DFT results

r²SCAN predicts that an O atom (bonded to 1 In, 1 Ga and 2 Zn; 2.98 Å from the defect) at an O vacancy holding two H (charge +2; as one H on metal and a hydroxyl; the missing O was bonded to 2 Ga and 1 Zn; nearest metals Ga at 1.8 Å, Zn at 1.9 Å, Ga at 2.4 Å, In at 2.8 Å and Zn at 3.6 Å) in amorphous InGaZnO<sub>4</sub> quenched at 270 K/ps (remark: such values missed their lab check; a learned potential made the glass; includes a lasting rearrangement of the glass) has a ¹⁷O C_Q of -3.45 MHz and an asymmetry parameter of the nuclear quadrupole interaction of 0.34.